| crystal | symmetry | theory | net moment [μB/atom] |
|---|---|---|---|
| NaLi(N<sub>3</sub>)<sub>2</sub> | C2/m, monoclinic | r2SCAN+rVV10 | 0.00 |
| RaTaN<sub>2</sub> | P4/nmm, tetragonal | r2SCAN+rVV10 | 0.00 |
| Ga<sub>2</sub>NbSbO<sub>8</sub> | P2, monoclinic | r2SCAN | 0.00 |
| Te2SeO7 | Pmn21 | r2SCAN+rVV10 | 0.00 |